Computed values

amorphous-phase Ga2O3, Ga atom (with a share of the trapped electrons; neighbours O at 1.89, 1.89 and 2.01 Å; nearest metal Ga at 2.53 Å; 1.37 Å from the defect) at an O vacancy (charge 0; the missing O was bonded to 3 Ga; nearest metals Ga at 1.4 Å, Ga at 1.5 Å, Ga at 2.3 Å, Ga at 3.3 Å and Ga at 3.3 Å) | DFT (r2SCAN) (remark: a learned potential made the glass) | sphere-projected s population difference for the same atom (defective minus defect-free) 0.13
amorphous InGaZnO_x (In/Ga/Zn molar ratio 10/1/1), In atom (with a share of the trapped electrons; neighbours O at 2.17, 2.21, 2.34, 2.51 and 2.58 Å; nearest metal In at 3.06 Å; 2.91 Å from the defect) at interstitial H (charge -1; as a hydroxyl; nearest metals In at 2.3 Å, Zn at 2.4 Å, In at 2.5 Å, In at 2.7 Å and In at 2.9 Å) | DFT (r2SCAN) (remark: a learned potential made the glass; it may ionize in a larger cell; metals trap two of the electrons, and in HSE06 such forms are almost never as stable as charge +1; includes a lasting rearrangement of the glass) | sphere-projected s population difference for the same atom (defective minus defect-free) 0.15